Calculated properties

When a Ga atom (bonded to 5 O at 1.86 to 2.24 Å) in a-InGaZnO₄ (defect-free, quenched sample 6) is calculated with HSE06 on r²SCAN geometries (remark: such values missed their lab check; a learned potential made the glass), the ⁷¹Ga quadrupolar coupling constant C_Q is -22.7 MHz.